{"formula": "TiNi4Si5", "sg": "P4/mmm, #123", "xc": "PBEsol", "N(E) within ~0.2 eV of E_F [states/eV per atom]": 0.383}
{"formula": "Mn2PtIn3", "sg": "P4/mmm, #123", "case": "lattice parameters set to Mn2NiIn3 values", "xc": "SOGGA", "N(E) within ~0.2 eV of E_F [states/eV per atom]": 0.589, "spin polarisation in the vicinity of the Fermi level [%]": 7.16, "max. atomic spin moment m_s [μ_B]": 2.757}
{"formula": "IrNi3Ge2Si2", "sg": "Amm2, #38", "xc": "HSE06", "N(E) within ~0.2 eV of E_F [states/eV per atom]": 0.132}
{"formula": "NiAg4Al5", "sg": "P3m1, #156", "xc": "v2-sregTM", "N(E) within ~0.2 eV of E_F [states/eV per atom]": 0.365}
{"formula": "LuAsSb", "sg": "P4/nmm", "case": "on the lattice of CeAsSb", "xc": "LDA", "remark": "doubtful", "N(E) within ~0.2 eV of E_F [states/eV per atom]": 0.649}
{"formula": "MgCd2Sn2O5", "sg": "Cm, #8", "case": "lattice parameters set to MgCd2Zn2O5 values", "xc": "LDA", "N(E) within ~0.2 eV of E_F [states/eV per atom]": 0.109}
{"formula": "LaOs2In2B", "sg": "P4/mmm", "xc": "PBEsol", "N(E) within ~0.2 eV of E_F [states/eV per atom]": 0.354}
{"formula": "Pd3Ni2AgIn2", "sg": "R3m, #160", "xc": "r2SCAN+rVV10", "N(E) within ~0.2 eV of E_F [states/eV per atom]": 0.556}